First-principles data

| compound | symmetry | case | functional | remark | result |
|---|---|---|---|---|---|
| α-cristobalite SiO2(101) with 4.9 single silanols per nm² | - | reaction O-H* + Mg(EtCp)2 → O-Mg(EtCp)* + EtCpH (first ligand exchange), 1.63 nm² cell | r²SCAN+rVV10 | not checked against measurements; a ligand has slipped in that state | adsorption energy prior to reaction (negative values indicate binding) -1.03 eV |
| a regular Ge-Ge bond with added H near the interface of nitrided GeO2 on Ge(001) | - | 1.1 Å into the Ge from interface 2 | DFT-r2SCAN | one site in one model; the passivant doesn't stay bonded at the defect; not checked against measurements | binding energy relative to an isolated H atom with the Fermi level at the Ge valence band maximum (positive = bound) 2.36 eV; E_bind (isolated H atom reference, EF = EV + Eg/2 of Ge, > 0 if bound) 2.22 eV |
| bixbyite In2O3 | Ia-3 | Ga on In's site next to interstitial F, in its lowest form at each charge | DD-r²SCAN | the supercell may bias an open shell's anisotropy; not checked against measurements | biaxial strain coefficient of the defect formation energy ((001) plane, tensile positive), lowest value over all orientations, charge state 0 -20 meV/%; maximum dE_f/dε over defect orientations for biaxial tensile strain in the (001) plane, charge state 0 20 meV/%; strain derivative of the defect formation energy for uniaxial stress along [110] (tensile strain positive), charge state 0, minimum over defect orientations -56 meV/%; dE_f/dε for uniaxial stress ∥ [110] (ε > 0 in tension, q = 0, max. over orientations) 42 meV/% |
| interstitial O atom in the vicinity of the a-HfO2/a-InGaZnO4 interface | - | z = 5.5 Å into a-HfO2 (z = 0 at interface 2), bonding neighbors: q = +2, 2 Hf + 1 O, and q = -2, 3 Hf | DFT-r2SCAN | one site in one model; a metastable level in HSE06; the glass itself may hold the carrier; not converged with the cell's size; its depth differs with its charge; the same calculation in HSE06 missed its lab check | -1/-2 trap level above the valence band edge of amorphous InGaZnO4 1.02 eV |
| Mo3Si | Pm-3n | Mn(Si) center | PBEsol on r²SCAN geometries | not checked against measurements | Mn impurity formation energy, referenced to bulk Mn and bulk Si 1.81 eV |
| the gas-phase protolysis Ti(OH)I3 + H2O → Ti(OH)2I2 + HI | - | - | transition-state theory with Eckart tunneling on ωB97M-V//ωB97X-D3(BJ) | this method missed its lab check on rates; a structure keeps a stray imaginary mode | base-10 logarithm of the high-pressure-limit probability of reaction per collision at 100 °C -8.5; base-10 logarithm of the high-pressure-limit probability of reaction per collision at 200 °C -7.7; base-10 logarithm of the high-pressure-limit probability of reaction per collision at 300 °C -7.0; base-10 logarithm of the high-pressure-limit probability of reaction per collision at 400 °C -6.6 |
| V2AlC | P63/mmc | Be(Al) center | PBEsol on r²SCAN geometries | not checked against measurements | Be impurity formation energy, referenced to bulk Be and bulk Al 1.00 eV |
| Br–Si(100)(2×1) with one Si–Br bond per dimer atom | - | surface Br atom (bonded to Mo of the adsorbate; 2.5 Å above the adsorbate-free surface's top heavy atom) beside reacted MoO2Cl2 (turned into BrCl2MoO2 (with Br from the slab, on Si)), surface coverage 0.85 nm⁻² | PBEsol ΔSCF on r²SCAN+rVV10 geometries | its lab check passed, but had no case like this; other products may be lower; less sure, as electrons probably drifted into a level that the hole pulls down | binding energy Eb of the bromine 3d5/2 level with respect to the vacuum level of the surface without adsorbates (calibrated to one measured line) 74.14 eV |
| NH2/NH-terminated β-Si3N4(10-10) with 4.5 NH2 nm⁻² and 4.5 NH nm⁻² | - | surface N atom (bonded to 2 H and Si, and to B of the adsorbate; donating 2 H bonds to N; 0.1 Å above the adsorbate-free surface's top heavy atom) beside intact adsorbed BCl3, surface coverage 0.76 nm⁻² | r²SCAN+rVV10 | - | shortest N-H bond distance 1.03 Å; longest N-H bond distance 1.04 Å; length of the N–Si bond 1.84 Å; N–B(ads) bond length 1.58 Å; r(H···N) of the shortest donated H-bond 1.92 Å |
| non-crystalline In–Ga–Zn oxide with [In]:[Ga]:[Zn] = 1:3:2 | - | O atom (bonded to 1 In and 2 Ga at 1.83 to 2.09 Å), pristine, quenched model 6 | HSE06 on r²SCAN geometries | such values missed their lab check; a learned potential made the glass | ¹⁷O QCC (C_Q) 5.49 MHz |
| polar orthorhombic (Pca21) HfO2 with Sc on 3.12% of the cation sites and P on 3.12% of the cation sites | - | stress-free, one quasi-random Hf30ScPO64 cell, lowest unconstrained path found for polarization reversal in 32 formula units | r²SCAN+rVV10 | not checked against measurements | energy barrier to polarisation reversal, ΔEb 46.2 meV per formula unit |
| InGaZnO4 | P2/m | Si(Ga)–V(Ga) complex, no cation disorder, net spin moment 1 μB in charge state -1 and 0 μB in charge state -2, charge state -1 being a metastable configuration | DFT-HSE06 | one charge is never the lowest (negative U) | E(−/2−) - E_VBM 1.36 eV; E_CBM - E(−/2−) 1.66 eV |
| vacancy-compensated Y-doped HfO2 in the antipolar Pbca structure, 6.25% Y on cation sites, 1.56% V_O on O sites | - | in-plane cell vectors of the polar phase's (001) plane scaled by -3% biaxial strain, own orientation of lowest energy, one special quasi-random Hf30Y2O63 cell | r²SCAN+rVV10 | not checked against measurements | energy difference from the polar Pca2_1 film, E − E_film(Pca2_1) -85.3 meV per formula unit |
| non-crystalline In–Ga–Zn oxide with [In]:[Ga]:[Zn] = 1:4:1 | - | O atom (bonded to 3 In; 2.35 Å from the defect) at interstitial H (charge +1; as a hydroxyl; nearest metals Ga at 2.4 Å, In at 2.7 Å, Ga at 3.0 Å, Zn at 3.1 Å and Ga at 3.4 Å) | LAK on r²SCAN geometries | such values missed their lab check; a learned potential made the glass | ¹⁷O QCC (C_Q) 4.59 MHz |
| AlAs (space group F-43m) doped with 6.8×10²⁰ cm⁻³ Ge occupying 3.12% of the Al sublattice | - | neutral dopants arranged periodically, fixed undoped r2SCAN cell, without spin-orbit interaction | TASK on r²SCAN geometries | not checked against measurements | total spin moment per impurity 0.97 μ_B; Ge magnetic moment 0.21 μ_B; magnetic moment on the atoms neighboring Ge 0.26 μ_B |
| polar orthorhombic (Pca21) Hf0.5Zr0.5O2 with Sn on 6.25% of the cation sites | - | (111) film at +2% biaxial strain, one quasi-random Hf15Zr15Sn2O64 cell, uniform polarization reversal with oxygen crossing the cation planes, through Pbcm | DFT-r2SCAN | the same calculation in r2SCAN+rVV10 missed its lab check; real films switch at far lower fields | intrinsic coercive field for forward switching, from the steepest slope of the energy path 16.0 MV/cm; intrinsic coercive field from max. dE/dP along the path, backward switching 16.7 MV/cm |